Compound; Space group; Case; Functional; Result
V4MnCrAl2; No. 47; superlattice with 2/2 periodicity; PET-OMat-S (machine-learned potential); "G_VRH 57.21 GPa; aggregate Young's modulus Y (VRH) 151.5 GPa; Poisson's ratio (Voigt–Reuss–Hill average) 0.324; speed of sound (longitudinal, polycrystalline) 6.168 km/s; transverse sound velocity v_t of the polycrystalline aggregate 3.145 km/s; Debye temperature Θ_D from the average sound velocity 445.2 K"
Cd4S2SeTe; No. 82; -; Stillinger-Weber (force field); "G_VRH 31.74 GPa; aggregate Young's modulus Y (VRH) 79.63 GPa; c11 88.99 GPa; c12 36.68 GPa; c13 36.82 GPa; c33 87.77 GPa"
Fe6SiGe; No. 200; superlattice with 1/1 periodicity; DFT-PBEsol; "G_VRH 90.61 GPa; aggregate Young's modulus Y (VRH) 233.1 GPa; highest zone-center phonon frequency of the computed cell 383.0 cm⁻¹; Poisson's ratio (Voigt–Reuss–Hill average) 0.286; speed of sound (longitudinal, polycrystalline) 6.151 km/s; transverse sound velocity v_t of the polycrystalline aggregate 3.366 km/s"
MoCoRhGa; No. 123; superlattice with 2/2 periodicity; PET-OMat-S (machine-learned potential); "G_VRH 55.44 GPa; aggregate Young's modulus Y (VRH) 152.2 GPa; Poisson's ratio (Voigt–Reuss–Hill average) 0.372; speed of sound (longitudinal, polycrystalline) 5.212 km/s; transverse sound velocity v_t of the polycrystalline aggregate 2.352 km/s; Debye temperature Θ_D from the average sound velocity 331.1 K"
ScInTe2; No. 164; superlattice with 1/1 periodicity; PET-OMat-S (machine-learned potential); "G_VRH 18.55 GPa; aggregate Young's modulus Y (VRH) 46.52 GPa; highest zone-center phonon frequency of the computed cell 230.5 cm⁻¹; Poisson's ratio (Voigt–Reuss–Hill average) 0.254; speed of sound (longitudinal, polycrystalline) 3.216 km/s; transverse sound velocity v_t of the polycrystalline aggregate 1.846 km/s"
NbCoSi; F-43m; -; PET-OMat-S (machine-learned potential); "G_VRH 95.86 GPa; aggregate Young's modulus Y (VRH) 248.7 GPa; c11 341.8 GPa; c12 135.4 GPa; c44 91.26 GPa; Poisson's ratio (Voigt–Reuss–Hill average) 0.297"
SiSe2; Ibam; -; rev-vdW-DF2; "G_VRH 6.27 GPa; aggregate Young's modulus Y (VRH) 16.55 GPa; Poisson's ratio (Voigt–Reuss–Hill average) 0.319"
Rh2PtTi2Al2; No. 160; superlattice with 1/1 periodicity; PET-OMat-S (machine-learned potential); "G_VRH 66.81 GPa; aggregate Young's modulus Y (VRH) 174.9 GPa; highest zone-center phonon frequency of the computed cell 326.4 cm⁻¹; Poisson's ratio (Voigt–Reuss–Hill average) 0.309; speed of sound (longitudinal, polycrystalline) 5.403 km/s; transverse sound velocity v_t of the polycrystalline aggregate 2.841 km/s"
BaMgO4; No. 5; -; MACE-MPA-0 (machine-learned potential); "G_VRH 29.77 GPa; aggregate Young's modulus Y (VRH) 79.70 GPa; highest zone-center phonon frequency of the computed cell 842.9 cm⁻¹; Poisson's ratio (Voigt–Reuss–Hill average) 0.339; speed of sound (longitudinal, polycrystalline) 5.261 km/s; transverse sound velocity v_t of the polycrystalline aggregate 2.599 km/s"